DFT results

Crystal & Space group & Case & Functional & Remark & Result \\
\hline
low-cristobalite SiO$_{2}$ (101) facet terminated by single silanols at 4.9/nm² & - & O atom (in C4H13N2OZr; bonded to H and Zr; accepting an H bond from O) of the adsorbed product of the step O-Zr(NMe2)3* + H2O → O-Zr(NMe2)2(OH)* + HNMe2 (earlier: Zr(NMe2)4 binds at O-H and loses NMe2 as HNMe2), at a coverage of 0.61/nm² & r2SCAN on r2SCAN+rVV10 geometries & the product may have lower forms & ground-state Bader charge of O -1.29 e; Bader charge on O in the core-hole state, including the charge of the hole -0.81 e; gain in QTAIM electron population of the adsorbate due to the core hole (exaggerates the charge transfer) 0.15 \\
Mg-doped rutile TiO$_{2}$ with 1 Mg replacing Ti and 1 O vacancy per 8 formula units & - & most stable configuration found, (001)-oriented film, -2% in-plane biaxial strain, Cm symmetry & DD-PBE0 on r2SCAN+rVV10 geometries & not checked against measurements & theoretical E$_{gap}$ 3.62 eV \\
HfN & Fm-3m & Hf migration by the vacancy mechanism, self-diffusion, rich limits set by the pure elements or spontaneous vacancies, ignoring other compounds & PBEsol on r2SCAN geometries & the same calculation in r2SCAN missed its lab check; diffusion in real samples may be far faster & activation energy of diffusion with equilibrium vacancies, Hf-rich 6.80 eV; activation energy of diffusion with equilibrium vacancies, N-rich 4.90 eV \\
α-Al$_{2}$O$_{3}$ & - & Ge$_\text{Al}$ center, charge state -3, off-center Ge, free-carrier scattering neglected, defect concentration 1×10²⁰ cm⁻³, directionally averaged & PBEsol (partly with r2SCAN force constants) + T-matrix and Boltzmann transport & the same calculation in r2SCAN missed its lab check on dopants that give free carriers; the defect's scattering is probably a little low; may not be converged in the phonon mesh & relative decrease in lattice thermal conductivity κ$_{L}$ at 300 K 43 %; thermal resistivity increment ΔW (300 K) 21 m K/kW \\